Calculated properties

compound & symmetry & system & method & result \\
\hline
ZnSrSi$_{2}$O$_{6}$ & C2/c, no. 15 & - & DFT-PBEsol & calculated smallest direct gap 4.085 eV \\
spinel Mg$_{2}$SiO$_{4}$ & - & +2% uniaxial deformation along [001] & PBE+D3(BJ) & energy relative to the unstrained cell 3.108 meV/atom; uniaxial stress, positive in tension 5.137 GPa \\